Calculated properties

r2SCAN gives an O atom (bonded to 1 In, 1 Ga and 2 Zn; 3.94 Å from the defect) at interstitial H (charge +1; as a hydroxyl; nearest metals Zn at 2.3 Å, Zn at 2.4 Å, Ga at 2.5 Å, Ga at 2.8 Å and In at 3.2 Å) in a-InGaZnO4 (cooling rate 270 K/ps) (remark: not checked against measurements; a learned potential made the glass; without the cell's charged background, about 0.2 eV higher per unit of positive charge; with the core hole its sign may differ) an initial-state ΔBE(O 1s) vs. the O mean in the defect-free film of -0.10 eV and an initial-state ΔBE(O 1s) vs. the same atom without the defect of -0.13 eV.
PBEsol gives vacancy-compensated Nd-doped Pca2₁ HfO2, Nd on 6.25% of cation sites and vacancies on 1.56% of O sites (coherently strained (111) film, 0% biaxial, disorder represented by one Hf30Nd2O63 quasirandom cell, single ferroelectric domain, 1-axis long, 3-axis parallel to the fluorite-referenced polarization) (remark: not checked against measurements) a stiffness matrix element C44 of 85 GPa, a stiffness matrix element C55 of 79 GPa and a stiffness matrix element C66 of 115 GPa.
r2SCAN gives the Σ41 (540)[001] symmetric tilt grain boundary in fcc Au (remark: not checked against measurements) a W_sep (perfect crystal, cleaved on the boundary planes) of 2.22 J m-2.
HSE06 gives a Bi(Si) center in 3C-SiC (remark: a further charge may be stable; this method missed its lab check) a most positive thermodynamically stable charge state of 1 e and a q_min (lowest stable charge state) of 0.00 e.
r2SCAN predicts that Ru2Si (ruthenium silicide) in No. 62 has a lattice parameter a of 5.2649 Å, a cell length b of 4.0054 Å and a length of lattice vector c of 7.3918 Å.
PBE0-D3(BJ)//ωB97X-D3(BJ) predicts that the gas-phase dissociation MoMeF → MoF + CH3 (remark: not checked against measurements) has a bond cleavage energy at 0 K of 2.41 eV.
r²SCAN+rVV10 gives antipolar orthorhombic (Pbca) Hf0.5Zr0.5O2 with Ga on 6.25% of the cation sites and compensating vacancies on 1.56% of the O sites (clamped to the polar phase's (001) plane at -3% biaxial strain, in its own lowest orientation, one quasi-random Hf15Zr15Ga2O63 cell) a CN_eff(O) of 3.4 and an average length of bonds to O of 2.119 Å.
ωB97X-D3(BJ) predicts that gaseous W(C2H4)(CO)4 (name: tetracarbonyl(ethylene)tungsten) has a Hirshfeld charge of the tungsten atom of 0.16 e, an ethylene ligand charge (Hirshfeld) of 0.01 e, a lowest Hirshfeld charge on any carbonyl ligand of -0.08 e and a maximum Hirshfeld ligand charge q_max(CO) of 0.00 e.
DD-PBE0 gives O_i in a-In-Ga-Zn-O (In:Ga:Zn = 2:1:3) (at a site where it rests at charge 0 as a peroxide ion, with O bonded to Zn at 1.90 Å, Zn at 2.05 Å, and O bonded to Zn at 2.08 Å, Zn at 2.12 Å, In at 2.14 Å) (remark: a learned potential made the glass; not checked against measurements, and a related check on crystals missed; a single hole may be bound too weakly; one site in one model) an effective U of the defect of -0.31 eV.
r2SCAN predicts that the symmetric (112)[1-10] tilt GB in CuAl2 (θ phase) decorated with H interstitials (number of solute atoms per unit GB area = 1.21 nm⁻²) (remark: not checked against measurements; may include another fault beside the boundary; a lower structure may exist) has an energy of segregation from the same kind of site in bulk CuAl2 to the most stable site (negative if bound) of -0.12 eV.
r²SCAN with semicore states gives an O atom (bonded to 1 In and 2 Ga at 1.81 to 2.14 Å) in amorphous InGaO_x (In/Ga = 3/1) (no defects, quench #3) (remark: such values missed their lab check; a learned potential made the glass) a ¹⁷O QCC (C_Q) of 4.06 MHz.
PBEsol ΔSCF on r²SCAN+rVV10 geometries predicts that a C atom (in C6H18HfN3; bonded to 3 H and N; one of 6 alike) of the adsorbed product of the step O-H* + Hf(NMe2)4 → O-Hf(NMe2)3* + HNMe2 on hydroxylated hexagonal La2O3(0001) (10.0 OH/nm²) (surface concentration Γ = 0.83 nm⁻²) (remark: not checked against measurements; one of several forms of this termination; the surface is metastable, as it has a lower form; the product may have lower forms; a little less sure, as it converged slowly) has a C 1s ΔBE (ref.: C bound to 3 H and 1 N in gaseous Hf[N(CH3)2]4) of -2.10 eV.
rev-vdW-DF2 predicts that atomic Ti adsorbed on Si-terminated C54-TiSi2(111) has a minimum Ti-Ti bond length between adsorbate and surface of 2.51 Å and a minimum adsorbate–surface Ti–Si distance of 2.56 Å.
HSE06 ΔSCF gives an added N atom (bonded to 3 Zn at 1.95 to 2.07 Å and 1 Hf at 2.04 Å; 1.2 Å into the amorphous InGaZn4O7 from the interface) at an O vacancy with 2 N in place of 2 O beside it (charge 0; 1.1 Å into the amorphous InGaZn4O7 from the interface) in a stack of bilayer of a-HfO2 on top of a-InGaZn4O7 (remark: atoms' shifts narrowly missed their lab check; one small model of the interface; includes a wider rearrangement of the stack) a N 1s core-electron binding energy (CEBE) relative to Ev of amorphous InGaZn4O7, after one-point calibration to experiment of 393.69 eV.
HSE06 predicts that wurtzite AlN with Zn on 33.3% of the cation sites and Ta on 16.7% of the cation sites (stress-free, one quasi-random Al24Zn16Ta8N48 cell, single domain) (remark: not checked against measurements; linear only in small strains) has a 33 component of the piezoelectric stress tensor e of 2.28 C/m², a 31 component of the piezoelectric stress tensor e of -0.42 C/m², a 15 component of the piezoelectric stress tensor e of -0.17 C/m² and an e31,eff of a substrate-clamped thin film of -1.58 C/m².
r²SCAN+rVV10//rev-vdW-DF2 gives the reaction CH2* → CH* + H* on Al/Ni-terminated NiAl(110) (remark: not checked against measurements) a reaction energy at infinite separation of the adsorbed species of -0.42 eV.